- HfO$_2$($\bar{1}$11) (monoclinic, hydroxylated, 2.3 terminal OH nm⁻² + 2.3 bridging OH nm⁻²), C atom (bonded to 3 H and Si; C-Si 1.85 Å) of intact adsorbed SiMe2Cl2, coverage 0.76 per nm²: PBEsol ΔSCF on r2SCAN+rVV10 geometries (remark: its lab check passed, but had no case like this; partly dissociated, with a bond stretched by over 18%; at best metastable, as a reacted form is lower) C 1s core-level binding energy (CLBE, from the surface's pre-adsorption vacuum level, aligned to one measured peak) 289.32 eV
- Ir(111) surface with a 1/4 ML (2×2) oxygen overlayer in fcc hollow sites, C atom (bonded to H and 2 C, and to Ir of the surface; one of 3 alike) of intact adsorbed CpH, coverage 0.98 per nm²: r2SCAN ΔSCF on r2SCAN+rVV10 geometries (remark: its lab check passed, but had no case like this; a bond of the surface opens) C 1s binding energy (referenced to the Fermi level, calibrated to one measured line) 283.76 eV
- bare β-Si3N4(0001), C atom (in CH3; bonded to 3 H, and to Si of the surface) of the adsorbed product of the step AlMe2(OiPr) → AlMe(OiPr)* + Me*, coverage 0.67 per nm²: r2SCAN ΔSCF on r2SCAN+rVV10 geometries (remark: its lab check passed, but had no case like this; the surface is metastable, as it has a lower form; the product may have lower forms) C 1s core-level binding energy (CLBE, from the surface's pre-adsorption vacuum level, aligned to one measured peak) 288.98 eV
- adsorbate-free W(110), C atom (bonded to 3 H and C) of intact adsorbed BuNH2, coverage 0.88 per nm²: PBEsol ΔSCF on r2SCAN+rVV10 geometries (remark: its lab check passed, but had no case like this; the hole is probably overscreened in this small cell) C 1s binding energy (referenced to the Fermi level, calibrated to one measured line) 284.78 eV
- H/Si(100)-(2×1) (1 ML, one H per dimer atom), C atom (in C5H7NiO2; bonded to O and 2 C; one of 2 alike) of the adsorbed product of the step Si-H* + Ni(acac)2 → Si-Ni(acac)* + Hacac, coverage 0.85 per nm²: r2SCAN ΔSCF on r2SCAN+rVV10 geometries (remark: its lab check passed, but had no case like this; the product may have lower forms; less sure, as electrons probably drifted into a level that the hole pulls down) C 1s core-level binding energy (CLBE, from the surface's pre-adsorption vacuum level, aligned to one measured peak) 290.75 eV
- Ru(0001) surface with a monolayer of hydrogen adsorbed at fcc hollow sites, C atom (in a molecule with no bond to the surface; bonded to 2 H, N and C; one of 2 alike) of intact adsorbed trimethyl(pyrrolidino)silane, coverage 0.99 per nm²: RPBE ΔSCF on r2SCAN+rVV10 geometries (remark: its lab check passed, but had no case like this; the hole is probably overscreened in this small cell) C 1s binding energy (referenced to the Fermi level, calibrated to one measured line) 285.03 eV
- ZnO(10$\bar{1}$0) (wurtzite, clean surface), C atom (in C2H5S; bonded to 3 H and C) of reacted EtSH (split into C2H5S (on Zn) and H (on O)), coverage 0.75 per nm²: HSE06 ΔSCF on r2SCAN+rVV10 geometries (remark: its lab check passed, but had no case like this; other products may be lower) C 1s core-level binding energy (CLBE, from the surface's pre-adsorption vacuum level, aligned to one measured peak) 289.86 eV
- low-cristobalite SiO$_2$ (101) facet terminated by single silanols at 4.9/nm², C atom (bonded to 3 H and In; one of 2 alike) of intact adsorbed InMe2Cl, coverage 0.61 per nm²: PBEsol ΔSCF on r2SCAN+rVV10 geometries (remark: its lab check passed, but had no case like this) C 1s core-level binding energy (CLBE, from the surface's pre-adsorption vacuum level, aligned to one measured peak) 289.47 eV
- amorphous InGaZnO$_4$ surface at a coverage of 6.9 OH per nm², C atom (in C12H33HfN4; bonded to 2 H, N and C; one of 4 alike) of reacted Hf(NEtMe)4 (turned into C12H33HfN4 (with H from the slab, on Ga and O)), coverage 0.43 per nm²: HSE06 ΔSCF on r2SCAN+rVV10 geometries (remark: its lab check passed, but had no case like this; one small patch, and a learned potential made the glass; the surface is metastable, as it has a lower form; other products may be lower) C 1s core-level binding energy (CLBE, from the surface's pre-adsorption vacuum level, aligned to one measured peak) 290.36 eV
- hydroxyl-terminated α-Al$_2$O$_3$(0001) at a bridging OH coverage of 15.3 nm⁻², C atom (in a molecule with no bond to the surface; bonded to 3 H and C; one of 2 alike) of intact adsorbed Ru(EtCp)2, coverage 0.73 per nm²: r2SCAN ΔSCF on r2SCAN+rVV10 geometries (remark: its lab check passed, but had no case like this) C 1s core-level binding energy (CLBE, from the surface's pre-adsorption vacuum level, aligned to one measured peak) 289.31 eV
- GaN(10-10), with one NH2 on each top Ga and one H on each top N, C atom (in C2H3O2, which has no bond to the surface; bonded to 3 H and C) of reacted acetic acid (split into C2H3O2 (with no bond to the surface) and H (on N)), coverage 1.01 per nm²: PBEsol ΔSCF on r2SCAN+rVV10 geometries (remark: its lab check passed, but had no case like this; other products may be lower) C 1s core-level binding energy (CLBE, from the surface's pre-adsorption vacuum level, aligned to one measured peak) 289.14 eV
- clean Ge(100)-p(2×2) with buckled dimers, C atom (in C6H14N; bonded to H, N and 2 C; one of 2 alike) of the adsorbed product of the step SiH3(NiPr2) → SiH3* + NiPr2*, coverage 0.78 per nm²: r2SCAN ΔSCF on r2SCAN+rVV10 geometries (remark: its lab check passed, but had no case like this; the product may have lower forms) C 1s core-level binding energy (CLBE, from the surface's pre-adsorption vacuum level, aligned to one measured peak) 290.33 eV